Simulation summary

Calculations on gaseous C6H6 (name: benzene) with binary-encounter-Bethe (BEB) theory on G0W0 levels//ωB97X-D3(BJ) (remark: not checked against measurements) yield an electron-impact total ionization cross section (TICS) at 70 eV of 14.2 Å², an electron-impact total ionization cross section (TICS) at 100 eV of 13.8 Å², an electron-impact total ionization cross section (TICS) at 200 eV of 10.8 Å², an electron-impact total ionization cross section (TICS) at 500 eV of 6.30 Å² and an electron-impact total ionization cross section (TICS) at 1000 eV of 3.81 Å².